First-principles data

Crystal	Symmetry	Functional	Remark	ΔE_mix vs. P4/nmm LaAgO and P4/nmm YAgO [meV/atom]
LaYAg2O2	Imma	LAK	doubtful: it includes the strain energy of another functional's geometry	10.21